Computed values

With PBE+D4, we obtain for AuCdGa4 (space group Pmn21) (remark: doubtful: it includes the strain energy of another functional's geometry) an E_form of -0.02 eV per atom.